VSr₃O₅ in P4/nmm; r2SCAN+U; formation energy per atom: -3.00 eV per atom
ScCuSrF₆ in P1̄; r²SCAN; formation energy per atom: -3.56 eV per atom
ZnGeSiO₅ in Pc; r²SCAN; formation energy per atom: -2.17 eV per atom
RhCrSbO₆ in P4₂nm; r2SCAN+U; formation energy per atom: -1.66 eV per atom